Computed values

Q: What does PBEsol give for NaCd (Pmmn) (-1.2% uniaxial strain along [100])?
A: The a-axis length is 3.100 Å, the b-axis lattice constant is 5.167 Å, the c lattice constant is 5.968 Å, the density is 4.704 g/cm^3, the average distance from each atom to its closest neighbor is 3.100 Å and the minimum first-shell distance around Na is 3.100 Å.

Task: estimate the PBE0@PBE result for HNaO₄S (P2₁/c, No. 14).
Answer: calculated bandgap energy 8.55 eV